First-principles data

SrI2 [R-3m], sheet, 3 layers by mBEEF -> EA 2.49 eV
hexagonal CaAgBi (10-10) surface [P6<sub>3</sub>mc, no. 186], d<sub>slab</sub> = 8.3 Å by r²SCAN -> ionization potential (IP) 4.25 eV
tetragonal Ru<sub>2</sub>IrSi<sub>3</sub> (110) surface [P4/mmm, no. 123], d<sub>slab</sub> = 6.3 Å by r²SCAN (remark: doubtful) -> DOS within ~0.2 eV of E<sub>F</sub> 0.341 states/eV per atom
orthorhombic Ca<sub>2</sub>Zn<sub>2</sub>S<sub>3</sub>O [Pmm2, no. 25] by PBEsol -> hole eff. mass (directional harmonic avg.) 0.446 m_0
rhombohedral InSbO<sub>3</sub> [R-3, no. 148], nanosheet, 1L by PBEsol+D3 -> EA 2.11 eV
cubic BaFeO<sub>3</sub>, Zr substituting for Ba (ZrBa), 1/8 substitution by HSE06 (remark: doubtful: it includes the strain energy of another functional's geometry) -> substitution energy E<sub>sub</sub> -3.24 eV
orthorhombic V<sub>3</sub>Ni<sub>4</sub>Si<sub>4</sub> [Immm, no. 71], Ge substituting for Si (Ge<sub>Si</sub>) (8-fold site), 1/12 substitution by r²SCAN -> DOS within ~0.4 eV of E<sub>F</sub> 0.633 states/eV per atom, electron spin polarization in an energy window around E<sub>F</sub> 17.74 %, maximum local spin moment 1.077 μB
monoclinic Ba<sub>10</sub>Sr<sub>5</sub>O<sub>13</sub>Br<sub>2</sub> [C2/m, no. 12], two dopants in close proximity by HSE06 (remark: doubtful: it includes the strain energy of another functional's geometry) -> pair interaction energy E<sub>int</sub> (negative values indicate attraction) -0.558 eV
rhombohedral Ge<sub>2</sub>SeTe [R3m, no. 160], neutral vacant Te site (VTe), cell size N<sub>atoms</sub> = 28 by r2SCANh -> computed width of the largest electronic gap close to E<sub>F</sub> 0.329 eV, computed energy of the lowest unoccupied state relative to the highest occupied state 0.329 eV
TiMo3Se8 [Pmm2], As substituting for Se (site 3 of 4), 1 in 16 by HSE12 -> DOS within ~0.4 eV of E<sub>F</sub> 0.269 states/eV per atom
Hf4AuS8 [I-4m2] by r²SCAN -> length of lattice vector a 7.425 Å, unit-cell parameter c 10.50 Å
SrNi2Si2N [I4/mmm], (100) surface, 3.8 Å film by PBEsol -> DOS within ~0.2 eV of E<sub>F</sub> 0.549 states/eV per atom